Relaxed structures from a DFT study of interstitial O near the interface of amorphous HfO2 on amorphous InGaZn4O7

They can include metastable forms and reference structures, such as a clean host or a free molecule. Learned potentials proposed many of the starting structures, and made any amorphous part.

A periodic cell (Ga11Hf40In11O158Zn44), relaxed in r2SCAN:
264
Lattice="11 0 0 0 11 0 0 0 26.5684" pbc="T T T"
O 4.402 8.593 0.06
O 2.941 6.45 0.612
O 10.917 7.092 0.574
In 1.436 2.564 0.823
O 9.698 9.495 0.921
O 6.702 9.022 0.997
Zn 0.112 10.8 1.07
O 1.871 9.981 1.323
Zn 5.888 1.806 1.403
O 6.145 5.537 1.373
Zn 7.125 7.187 1.425
Zn 2.873 8.372 1.367
O 5.13 0.012 1.491
O 1.26 4.516 1.452
In 7.972 10.536 1.604
Zn 4.364 5.997 1.949
O 10.835 1.597 2.02
Zn 3.287 0.096 2.083
Zn 10.136 7.934 2.201
O 7.781 1.474 2.313
O 2.593 1.883 2.451
O 5.386 3.219 2.607
Zn 5.44 9.269 2.589
O 8.885 4.146 2.715
Zn 6.908 4.337 2.738
Ga 9.284 2.38 2.79
O 4.213 7.814 2.831
O 8.402 7.306 2.878
Zn 1.43 5.196 3.203
O 3.419 5.437 3.606
O 7.029 10.008 3.619
Zn 0.966 1.861 3.707
In 3.706 3.228 3.735
O 0.088 6.533 3.66
O 10.265 9.205 3.927
O 3.996 10.58 3.955
In 9.021 5.731 4.167
Zn 5.779 0.31 4.395
O 1.692 3.549 4.428
O 9.953 1.89 4.525
Zn 8.196 8.756 4.534
O 7.068 4.901 4.649
Ga 3.616 7.072 4.575
O 2.188 8.376 4.566
Zn 10.144 10.961 4.737
Ga 0.401 7.978 4.775
O 1.29 0.328 5.082
O 4.991 2.088 5.057
Ga 2.753 10.054 5.15
Zn 6.342 3.383 5.504
O 8.257 7.224 5.715
O 5.047 7.415 5.679
Zn 1.04 4.71 5.92
O 10.04 4.977 5.884
Zn 9.558 3.082 6.12
Zn 6.511 6.171 6.121
O 8.885 10.39 6.108
O 2.371 6.107 6.273
O 6.003 10.868 6.386
Ga 1.187 1.372 6.639
O 0.089 7.95 6.579
O 7.763 2.432 6.732
Zn 5.36 9.001 6.748
Zn 4.671 1.313 6.793
Ga 7.686 0.515 6.943
O 0.464 3.016 6.923
O 5.347 4.533 6.897
O 3.311 9.534 6.867
O 2.848 1.158 7.412
In 9.462 6.595 7.352
Zn 10.209 9.581 7.383
Zn 3.696 5.312 7.486
Zn 1.978 7.665 7.559
O 0.089 0.328 7.695
O 7.633 5.535 7.992
O 6.349 8.354 8.343
In 6.584 3.671 8.435
O 5.239 2.034 8.514
Ga 2.675 10.477 8.464
Zn 0.649 3.899 8.722
O 10.703 5.589 8.736
O 7.709 0.282 8.753
O 3.493 6.918 8.846
O 9.411 8.404 8.759
O 1.456 9.114 8.817
O 2.611 4.161 8.889
Zn 3.32 2.373 9.221
Ga 0.243 0.939 9.44
Zn 4.645 8.37 9.459
Zn 5.753 0.563 9.641
In 6.747 6.47 9.628
O 4.205 10.266 9.59
O 2.046 0.788 9.835
O 10.675 2.61 9.807
In 7.716 9.355 9.806
O 5.354 4.903 10.037
In 10.968 8.957 10.327
Zn 8.282 1.365 10.435
O 7.38 3.13 10.412
O 10.112 10.89 10.385
In 3.299 5.528 10.451
Ga 10.299 5.928 10.473
O 8.449 6.131 10.888
O 6.065 8.012 10.861
O 4.095 2.099 11.041
O 0.564 7.119 11.07
O 6.917 10.996 11.101
Zn 5.591 3.366 11.376
O 8.954 8.872 11.501
In 3.337 10.99 11.536
Zn 8.432 4.276 11.644
O 10.434 4.557 11.72
Zn 10.776 2.632 11.771
O 1.596 9.792 11.912
O 2.302 4.603 12.071
O 3.73 6.9 12.089
Zn 2.084 7.958 12.188
O 9.092 1.605 12.302
Zn 9.419 10.634 12.253
Zn 2.757 2.676 12.384
Zn 8.329 7.395 12.565
Ga 5.182 7.952 12.592
O 4.727 9.741 12.577
O 1.04 1.813 12.938
Zn 6.388 10.787 12.952
Zn 0.576 5.45 13.073
O 5.161 4.019 13.173
O 6.571 7.024 13.417
O 3.732 0.927 13.466
O 8.194 4.104 13.561
Zn 3.496 5.12 13.615
Zn 1.058 10.853 13.687
O 6.552 1.619 13.788
O 1.41 7.11 13.782
Ga 8.285 2.276 13.885
O 9.571 6.652 13.893
O 10.226 9.959 13.867
Zn 6.5 5.086 13.991
Zn 10.765 8.114 14.35
O 7.198 9.589 14.27
O 2.967 3.202 14.368
O 10.94 4.256 14.611
Zn 4.09 10.254 14.605
Hf 4.817 2.235 14.682
O 4.54 8.205 14.714
O 2.198 9.7 14.871
Hf 1.146 2.682 14.961
O 9.337 1.516 15.188
Hf 9.296 5.233 15.349
O 3.138 5.746 15.437
Hf 2.597 7.697 15.434
Hf 8.77 10.332 15.371
Hf 6.539 7.847 15.525
O 1.01 0.841 15.567
O 7.296 5.896 15.611
O 4.778 0.687 16.028
O 5.128 3.758 16.052
O 8.487 8.35 16.123
O 8.178 3.733 16.212
O 0.667 7.903 16.169
O 7.545 0.457 16.541
O 10.291 9.98 16.594
O 1.844 3.311 16.759
Hf 1.343 10.281 16.859
O 5.428 6.583 17.006
O 5.897 9.113 16.997
Hf 3.417 4.609 17.127
O 9.824 6.018 17.13
O 2.925 8.782 17.189
Hf 8.736 2.062 17.259
Hf 6.634 4.729 17.392
Hf 10.12 8.039 17.474
Hf 5.869 0.079 17.665
O 1.986 0.711 18.049
O 10.252 3.48 17.966
Hf 4.507 7.929 18.175
O 10.2 1.011 18.271
O 3.006 6.232 18.293
O 7.313 2.94 18.4
Hf 0.94 2.313 18.484
O 4.94 4.296 18.503
O 0.355 9.411 18.638
O 7.718 5.868 18.785
O 8.763 8.696 18.927
O 7.569 0.382 19.009
O 4.777 9.868 18.973
O 2.434 3.767 19.097
O 5.088 1.475 19.176
Hf 9.649 5.082 19.162
O 0.327 6.868 19.292
Hf 9.409 10.644 19.586
O 5.629 7.386 19.822
Hf 1.868 5.636 20.036
Hf 4.222 3.185 20.05
Hf 7.693 7.586 20.217
Hf 7.304 2.022 20.4
O 8.762 3.674 20.437
O 0.17 4.467 20.421
Hf 1.086 8.739 20.353
O 0.743 1.891 20.466
O 2.442 10.265 20.614
Hf 4.395 10.962 20.561
O 2.758 7.531 20.657
O 9.11 1.198 20.865
O 9.143 6.426 20.876
O 10.923 10.327 21.048
O 5.931 3.476 21.052
O 3.393 1.647 21.233
O 3.486 4.876 21.206
O 8.398 9.521 21.325
O 6.223 0.485 21.396
Hf 10.241 2.836 21.524
Hf 4.681 7.378 21.666
Hf 1.627 0.683 21.879
O 4.779 9.427 21.87
O 6.762 7.886 22.109
O 10.992 8.02 22.078
O 1.327 5.896 22.293
Hf 6.683 9.958 22.627
O 7.661 2.432 22.672
O 5.551 5.886 22.729
Hf 9.989 6.116 22.691
O 1.49 3.112 22.815
Hf 9.957 9.873 22.837
O 10.823 1.083 22.946
Hf 6.45 4.05 22.953
Hf 2.765 4.527 23.082
O 8.041 5.458 23.147
O 1.589 9.736 23.092
O 10.172 4.098 23.159
O 3.595 7.484 23.394
Hf 1.58 7.681 23.44
O 4.508 3.428 23.58
O 8.301 10.778 23.623
O 8.956 7.992 23.695
O 2.338 0.981 23.851
Hf 7.054 7.013 24.075
O 5.71 0.615 24.26
O 6.142 8.901 24.449
Hf 0.495 2.365 24.516
O 0.049 6.711 24.536
Hf 7.707 1.468 24.592
O 2.473 5.665 24.765
O 10.718 9.646 24.804
Hf 4.059 1.868 24.864
O 7.172 3.57 24.955
Zn 9.122 4.069 24.959
O 9.516 2.071 25.078
Hf 1.84 10.383 25.091
O 5.624 6.105 25.308
O 2.083 8.352 25.329
Hf 3.913 7.125 25.427
O 2.364 2.938 25.53
O 8.533 6.212 25.528
O 0.004 4.069 25.719
Hf 9.871 8.059 25.659
O 3.669 0.005 25.777
Hf 5.571 10.171 26.032
O 0.794 0.882 26.072
O 7.936 7.421 26.171
O 7.271 0.39 26.323
Zn 5.941 4.4 26.286
Hf 1.09 5.659 26.343
O 5.069 2.648 26.392

A periodic cell (Ga11Hf40In11O158Zn44, charge -1, net moment 1 μB), relaxed in r2SCAN:
264
Lattice="11 0 0 0 11 0 0 0 26.5684" pbc="T T T"
O 4.447 8.662 0.058
O 3.022 6.504 0.544
O 10.968 7.092 0.602
In 1.421 2.645 0.838
O 6.704 9.107 1.046
O 9.756 9.53 1.004
Zn 0.151 10.85 1.087
O 6.192 5.593 1.327
Zn 7.218 7.234 1.34
Zn 2.879 8.421 1.273
Zn 5.927 1.872 1.416
O 1.886 10.023 1.411
O 5.147 0.082 1.502
O 1.362 4.608 1.45
In 8.027 10.597 1.59
Zn 4.393 6.034 1.891
O 10.842 1.66 2.031
Zn 3.304 0.153 2.1
Zn 10.182 7.955 2.234
O 7.787 1.52 2.335
O 2.597 1.931 2.466
O 5.392 3.289 2.612
Zn 5.458 9.346 2.603
O 8.895 4.188 2.72
Zn 6.915 4.411 2.727
Ga 9.29 2.423 2.808
O 4.257 7.866 2.772
O 8.419 7.332 2.873
Zn 1.456 5.251 3.215
O 3.452 5.504 3.601
O 7.065 10.055 3.628
Zn 0.979 1.896 3.721
In 3.71 3.281 3.734
O 0.096 6.553 3.691
O 10.294 9.211 3.976
O 4.031 10.577 3.956
In 9.018 5.763 4.179
Zn 5.806 0.343 4.407
O 1.696 3.596 4.43
O 9.956 1.902 4.533
Ga 3.715 7.173 4.467
Zn 8.207 8.77 4.527
O 2.224 8.377 4.604
O 7.06 4.923 4.652
Zn 10.149 10.975 4.745
Ga 0.432 7.981 4.817
O 1.313 0.351 5.085
O 4.98 2.103 5.055
Ga 2.774 10.077 5.154
Zn 6.328 3.402 5.498
O 8.246 7.243 5.723
O 5.06 7.447 5.673
Zn 0.992 4.689 5.944
O 10.001 4.972 5.895
Zn 9.533 3.077 6.131
Zn 6.504 6.183 6.137
O 8.892 10.42 6.126
O 2.262 6.047 6.415
O 6.013 10.884 6.389
O 0.061 7.942 6.604
Ga 1.184 1.361 6.661
O 7.746 2.441 6.741
Zn 4.653 1.302 6.789
Zn 5.358 9.022 6.778
O 0.423 2.989 6.931
O 5.341 4.54 6.9
O 3.364 9.62 6.865
Ga 7.681 0.525 6.967
O 2.84 1.191 7.448
In 9.443 6.587 7.366
Zn 10.177 9.569 7.394
Zn 3.674 5.272 7.487
O 0.129 0.275 7.715
Zn 1.884 7.541 7.665
O 7.618 5.533 8.001
In 6.577 3.658 8.438
O 6.339 8.344 8.361
O 5.249 2.014 8.506
Ga 2.668 10.447 8.467
Zn 0.641 3.879 8.73
O 10.694 5.575 8.748
O 7.717 0.269 8.772
O 9.402 8.387 8.775
O 1.477 9.057 8.838
O 2.6 4.115 8.903
O 3.499 6.879 8.878
Zn 3.315 2.334 9.226
Ga 0.242 0.901 9.46
Zn 4.633 8.339 9.482
O 4.202 10.235 9.596
Zn 5.729 0.558 9.665
In 6.736 6.443 9.654
O 10.667 2.575 9.797
In 7.702 9.332 9.824
O 2.04 0.728 9.854
O 5.354 4.86 10.036
In 10.971 8.921 10.349
O 7.383 3.106 10.414
O 10.115 10.848 10.404
Zn 8.264 1.335 10.457
In 3.296 5.477 10.455
Ga 10.28 5.894 10.491
O 8.435 6.099 10.907
O 6.042 7.968 10.885
O 4.113 2.037 11.027
O 0.551 7.077 11.086
O 6.893 10.959 11.108
Zn 5.595 3.317 11.372
O 8.934 8.835 11.515
In 3.33 10.916 11.538
Zn 8.406 4.252 11.677
O 10.412 4.517 11.727
Zn 10.749 2.595 11.762
O 1.588 9.713 11.914
O 2.276 4.528 12.039
O 3.718 6.824 12.115
Zn 2.068 7.883 12.241
O 9.075 1.562 12.315
Zn 9.412 10.593 12.273
Zn 2.75 2.605 12.362
Zn 8.311 7.37 12.606
Ga 5.166 7.879 12.636
O 4.718 9.67 12.591
O 1.026 1.73 12.875
Zn 6.381 10.718 12.964
Zn 0.552 5.393 13.098
O 5.148 3.953 13.156
O 3.704 0.85 13.442
O 6.56 6.953 13.44
O 8.159 4.052 13.581
Zn 3.485 5.059 13.553
Zn 1.063 10.741 13.677
O 6.546 1.558 13.784
O 1.394 7.031 13.825
Ga 8.275 2.226 13.917
O 9.553 6.602 13.92
O 10.212 9.888 13.877
Zn 6.46 5.017 14.04
O 2.93 3.117 14.348
O 7.203 9.534 14.275
Zn 10.765 8.049 14.396
O 10.893 4.178 14.587
Zn 4.069 10.171 14.612
Hf 4.795 2.161 14.655
O 4.532 8.128 14.728
Hf 1.083 2.572 14.891
O 2.197 9.57 14.863
O 9.361 1.476 15.2
Hf 9.278 5.171 15.371
O 3.164 5.659 15.353
Hf 8.765 10.282 15.387
O 1.033 0.725 15.502
Hf 2.599 7.593 15.515
O 7.28 5.85 15.641
Hf 6.507 7.797 15.58
O 4.754 0.608 15.999
O 5.125 3.674 16.001
O 8.153 3.676 16.227
O 0.667 7.849 16.214
O 8.468 8.316 16.159
O 7.525 0.432 16.52
O 10.294 9.924 16.599
O 1.751 3.218 16.667
Hf 1.35 10.217 16.853
Hf 3.384 4.468 17.006
O 5.875 9.075 17.018
O 9.824 5.982 17.131
O 5.43 6.576 17.06
O 2.935 8.771 17.204
Hf 8.69 2.023 17.317
Hf 6.639 4.741 17.437
Hf 10.1 8.007 17.505
Hf 5.852 0.02 17.642
O 1.969 0.671 18.023
O 10.213 3.45 18.005
O 2.917 6.151 18.054
O 10.198 0.966 18.255
Hf 4.433 7.866 18.28
Hf 0.916 2.28 18.448
O 4.906 4.28 18.425
O 7.309 2.97 18.454
O 0.354 9.398 18.664
O 7.74 5.858 18.801
O 2.44 3.692 18.918
O 7.608 0.439 18.984
O 8.768 8.692 18.968
O 4.771 9.82 18.986
O 5.053 1.401 19.082
Hf 9.668 5.094 19.194
O 0.319 6.87 19.269
Hf 9.416 10.649 19.614
Hf 4.217 3.109 19.936
Hf 1.937 5.599 19.888
O 5.695 7.387 19.869
O 2.985 7.586 20.22
Hf 7.703 7.608 20.304
Hf 1.096 8.674 20.332
Hf 7.343 2.051 20.439
O 0.259 4.48 20.384
O 0.774 1.901 20.456
O 8.809 3.703 20.47
Hf 4.4 10.96 20.538
O 2.444 10.201 20.66
O 9.157 1.235 20.882
O 9.161 6.433 20.921
O 5.898 3.477 20.983
O 3.378 4.638 20.989
O 10.924 10.299 21.055
O 3.375 1.617 21.191
O 8.348 9.503 21.345
O 6.24 0.507 21.36
Hf 10.321 2.91 21.537
Hf 4.631 7.471 21.666
Hf 1.627 0.663 21.856
O 4.8 9.523 21.889
O 1.793 6.184 22.082
O 10.988 7.997 22.101
O 6.66 7.865 22.224
O 7.578 2.484 22.647
O 4.953 5.741 22.628
Hf 6.679 9.998 22.648
O 10.859 1.184 22.934
O 1.477 3.326 22.882
Hf 6.357 4.114 22.896
O 7.689 5.642 22.94
Hf 9.726 6.224 22.87
Hf 9.991 9.901 22.887
Hf 2.953 4.652 22.961
O 10.073 4.265 23.11
O 1.456 9.801 23.133
O 3.619 7.883 23.424
Hf 1.576 7.709 23.451
O 4.503 3.362 23.556
O 8.326 10.871 23.586
O 8.961 8.129 23.694
O 2.334 1.04 23.835
O 5.737 0.637 24.278
Hf 7.144 7.138 24.279
Hf 0.586 2.439 24.508
O 0.13 6.751 24.526
O 6.145 8.967 24.504
Hf 7.72 1.561 24.559
O 2.555 5.803 24.657
Hf 4.058 1.898 24.887
O 7.142 3.632 24.882
O 10.681 9.697 24.879
O 9.538 2.206 25.038
Zn 9.17 4.154 25.04
O 8.827 6.058 25.103
Hf 1.814 10.428 25.097
O 5.648 6.145 25.255
Hf 3.975 7.268 25.336
O 2.067 8.416 25.399
O 2.432 2.954 25.596
O 0.136 4.095 25.745
Hf 9.895 8.043 25.709
O 3.663 0.034 25.777
Hf 5.593 10.266 26.042
O 0.806 0.93 26.09
O 7.949 7.747 26.176
O 7.318 0.464 26.322
Zn 5.968 4.434 26.251
Hf 1.192 5.729 26.302
O 5.119 2.676 26.396

A periodic cell (Ga11Hf40In11O158Zn44, charge -1, net moment 1 μB), relaxed in r2SCAN:
264
Lattice="11 0 0 0 11 0 0 0 26.5684" pbc="T T T"
O 4.379 8.605 0.134
O 10.886 7.139 0.553
O 2.837 6.505 0.725
In 1.486 2.487 0.857
O 6.801 8.944 0.863
O 9.723 9.524 0.867
Zn 7.281 7.052 1.02
Zn 0.18 10.789 1.036
O 6.124 5.498 1.307
Zn 5.897 1.764 1.423
Zn 2.83 8.407 1.4
O 1.266 4.434 1.528
In 7.98 10.508 1.55
O 5.163 10.947 1.522
O 1.835 9.978 1.622
Zn 4.373 6.002 1.93
O 10.853 1.566 2.03
Zn 3.34 0.053 2.197
Zn 10.112 7.941 2.169
O 7.79 1.428 2.302
Zn 5.553 9.112 2.417
O 2.62 1.845 2.511
O 5.366 3.207 2.57
O 8.87 4.106 2.673
Zn 6.89 4.34 2.68
Ga 9.291 2.347 2.762
O 8.382 7.224 2.753
O 4.251 7.801 2.844
Zn 1.464 5.16 3.259
O 3.442 5.426 3.631
O 7.04 9.935 3.552
Zn 0.974 1.828 3.722
O 0.091 6.483 3.665
In 3.725 3.206 3.757
O 10.232 9.147 3.911
O 3.98 10.57 4.048
In 9.02 5.691 4.105
Zn 5.787 0.199 4.373
Zn 8.17 8.631 4.391
O 9.939 1.863 4.511
O 1.714 3.505 4.483
Ga 3.666 7.092 4.529
O 7.059 4.868 4.613
O 2.186 8.325 4.599
Zn 10.112 10.92 4.703
Ga 0.389 7.935 4.766
O 5.026 2.043 5.037
O 1.244 0.277 5.102
Ga 2.715 10.017 5.183
Zn 6.353 3.35 5.474
O 8.247 7.183 5.66
O 5.031 7.375 5.721
Zn 1.005 4.664 5.947
O 10.008 4.94 5.862
Zn 9.536 3.046 6.098
Zn 6.507 6.128 6.09
O 8.894 10.415 6.122
O 2.293 6.049 6.364
O 6.004 10.831 6.383
Ga 1.164 1.336 6.647
O 0.055 7.935 6.571
O 7.747 2.417 6.743
Zn 4.658 1.278 6.762
Zn 5.346 8.979 6.757
Ga 7.673 0.5 6.946
O 0.417 2.967 6.945
O 5.333 4.498 6.88
O 3.293 9.5 6.896
In 9.446 6.564 7.317
O 2.837 1.134 7.408
Zn 10.171 9.559 7.369
Zn 3.687 5.282 7.478
Zn 1.947 7.614 7.581
O 0.122 0.264 7.731
O 7.613 5.523 7.973
In 6.57 3.646 8.416
O 6.336 8.34 8.356
O 5.226 2.004 8.496
Ga 2.65 10.445 8.471
Zn 0.635 3.881 8.726
O 10.672 5.565 8.73
O 7.695 0.265 8.759
O 9.39 8.382 8.759
O 2.595 4.129 8.904
O 3.502 6.886 8.864
O 1.467 9.054 8.855
Zn 3.312 2.344 9.205
Ga 0.235 0.92 9.456
Zn 4.624 8.354 9.469
Zn 5.738 0.542 9.633
In 6.723 6.458 9.609
O 4.19 10.248 9.597
O 2.038 0.762 9.842
O 10.668 2.591 9.821
In 7.698 9.338 9.811
O 5.347 4.88 10.03
In 10.943 8.934 10.32
Zn 8.265 1.348 10.435
O 7.366 3.112 10.402
O 10.099 10.872 10.396
In 3.292 5.498 10.455
Ga 10.27 5.912 10.465
O 8.421 6.118 10.879
O 6.049 7.992 10.87
O 4.076 2.09 11.036
O 0.53 7.099 11.084
O 6.897 10.982 11.104
Zn 5.575 3.346 11.366
O 8.934 8.861 11.508
In 3.322 10.976 11.533
Zn 8.404 4.265 11.636
O 10.407 4.548 11.722
Zn 10.759 2.626 11.783
O 1.578 9.783 11.923
O 2.278 4.588 12.075
O 3.712 6.885 12.097
Zn 2.066 7.947 12.182
O 9.074 1.594 12.299
Zn 9.41 10.622 12.258
Zn 2.737 2.66 12.392
Zn 8.296 7.381 12.559
Ga 5.164 7.941 12.598
O 4.708 9.733 12.586
O 1.012 1.816 12.967
Zn 6.373 10.777 12.955
Zn 0.549 5.454 13.07
O 5.134 4.01 13.159
O 6.548 7.011 13.425
O 3.706 0.933 13.453
O 8.168 4.1 13.555
Zn 3.472 5.117 13.613
Zn 1.047 10.858 13.697
O 6.535 1.616 13.782
O 1.397 7.111 13.786
Ga 8.268 2.272 13.877
O 9.56 6.652 13.874
O 10.213 9.96 13.879
Zn 6.471 5.074 13.991
Zn 10.753 8.113 14.342
O 7.168 9.575 14.276
O 2.941 3.199 14.385
O 10.926 4.264 14.628
Zn 4.076 10.259 14.607
Hf 4.797 2.234 14.677
O 4.524 8.2 14.713
O 2.188 9.71 14.877
Hf 1.13 2.689 14.991
O 9.334 1.519 15.175
Hf 9.28 5.255 15.349
O 3.109 5.747 15.43
Hf 2.589 7.707 15.439
Hf 8.746 10.304 15.374
Hf 6.503 7.835 15.55
O 0.996 0.845 15.589
O 7.262 5.884 15.618
O 4.759 0.682 16.012
O 5.102 3.765 16.02
O 8.48 8.33 16.106
O 8.202 3.742 16.206
O 0.656 7.934 16.163
O 7.532 0.458 16.513
O 10.258 9.992 16.627
O 1.839 3.308 16.808
Hf 1.32 10.279 16.878
O 5.366 6.571 17.019
O 5.878 9.099 17.014
Hf 3.385 4.634 17.133
O 9.835 6.023 17.12
Hf 8.741 2.052 17.212
O 2.911 8.788 17.191
Hf 6.596 4.691 17.373
Hf 10.12 8.027 17.482
Hf 5.848 0.067 17.665
O 10.263 3.508 18.018
O 1.946 0.71 18.079
Hf 4.449 7.902 18.228
O 10.169 1.033 18.291
O 7.235 2.844 18.293
O 2.971 6.232 18.295
Hf 0.912 2.317 18.526
O 4.879 4.251 18.495
O 7.687 5.786 18.705
O 0.337 9.395 18.66
O 8.743 8.667 18.892
O 7.513 0.288 18.972
O 4.753 9.87 18.978
O 5.096 1.49 19.206
O 2.324 3.814 19.229
Hf 9.571 5.094 19.163
O 0.308 6.859 19.326
Hf 9.375 10.594 19.555
O 5.635 7.378 19.842
Hf 4.184 3.26 20.135
Hf 1.853 5.668 20.135
Hf 7.206 1.976 20.285
O 8.672 3.61 20.314
Hf 7.656 7.694 20.281
Hf 1.08 8.754 20.396
O 0.629 2.015 20.526
O 2.812 7.596 20.54
O 2.403 10.305 20.532
Hf 4.359 10.978 20.552
O 10.952 4.664 20.712
O 8.981 1.104 20.834
O 8.982 6.398 20.882
O 5.966 3.486 21.009
O 10.889 10.363 21.038
O 3.312 1.672 21.155
O 3.605 5.034 21.222
O 8.347 9.515 21.26
O 6.161 0.537 21.417
Hf 9.986 2.732 21.576
Hf 4.675 7.394 21.689
Hf 1.579 0.694 21.808
O 4.713 9.445 21.891
O 6.703 7.954 22.127
O 10.906 8.021 22.06
O 1.408 6.013 22.255
Hf 10.224 5.897 22.427
O 7.892 2.571 22.626
Hf 6.615 10.05 22.717
O 5.654 5.884 22.805
Hf 9.873 9.931 22.836
O 10.863 1.189 22.939
Hf 6.549 4.064 22.912
O 1.654 9.718 22.968
O 1.835 3.446 23.125
O 10.319 3.953 23.186
Hf 3.143 4.822 23.297
O 4.684 3.297 23.412
O 8.281 5.53 23.359
O 3.518 7.237 23.371
Hf 1.449 7.688 23.522
O 8.284 10.99 23.497
O 2.354 1.042 23.732
O 8.741 8.431 23.815
Hf 7.137 7.113 24.074
O 5.728 0.582 24.186
O 10.766 6.783 24.398
Hf 0.582 2.54 24.47
O 6.087 8.963 24.453
Hf 7.723 1.544 24.665
O 10.787 9.705 24.695
Hf 4.08 1.882 24.789
O 2.07 5.907 24.796
O 7.154 3.649 24.922
Zn 9.125 4.169 24.869
Hf 1.835 10.462 24.939
O 9.519 2.127 25.071
O 4.206 5.053 25.248
O 2.133 8.476 25.305
O 5.772 6.507 25.452
Hf 3.812 7.091 25.503
O 2.43 2.905 25.633
Hf 9.81 8.156 25.628
O 3.656 0.012 25.703
O 10.949 4.106 25.764
O 8.247 6.958 25.885
O 0.822 0.888 26.042
Hf 5.539 10.166 26.021
Zn 5.796 4.375 26.224
O 7.295 0.354 26.282
O 5.206 2.457 26.316
Hf 1.005 5.642 26.489
